{"formula": "Si(110) bearing one H per top Si atom, following adsorption of 1.6 HF per nm²", "case": "reaction HF(g) → HF(surface, split or whole), A = 1.25 nm² per surface cell", "xc": "RPBE//r2SCAN+rVV10", "remark": "r2SCAN+rVV10 missed its lab check on metals; a rebuilt layer, which a real surface needn't reach", "avg. reaction energy, zero to current coverage [eV]": -0.70, "mean reaction energy between 0.8 nm⁻² and this coverage [eV]": -0.99}